Computed values

the 1st TS of Zr-O scission in ZrO2 wet etching (etchant H2SO4, water solvent, cluster model Zr(OH)3-OZr(OH)3) (3 further explicit waters, etchant at 1 mol/L, its parts already together, a path on which the metal first binds the new group; at this point: Zr-O forms) was studied in ωB97M-V/SMD//B3LYP-D4, where its Zr-O Wiberg bond order (bond to the leaving group) equals 1.04.